First-principles data

compound, space group, system, functional, remark, theoretical biaxial strength at the first true-stress peak [GPa], biaxial ε_eng at σ_peak [%], ratio of theoretical strength to biaxial modulus (σth/M)
SiC, P63mc, "4H polytype, in biaxial tension in (11-20), equal strains in the plane, free along its normal", r2SCAN meta-GGA, not checked against measurements, 46.3, 16, 0.080
WSi2, I4/mmm, "C11b structure, in biaxial tension in (001), equal strains in the plane, free along its normal", r2SCAN meta-GGA, not checked against measurements; in r2SCAN an instability sets in before the peak, 38.6, 16, 0.072